First-principles data

AlSb (F-43m) with Sn replacing 3.12% of the Al atoms (5.4×10²⁰ cm⁻³), without spin-orbit coupling, r2SCAN+rVV10 cell size and shape kept as before doping, periodically spaced neutral dopants
functional: TASK on r2SCAN geometries
remark: not checked against measurements
share of the conduction band edge on Sn: 4.5 %
spin splitting of the conduction band edge (minority minus majority): 0.032 eV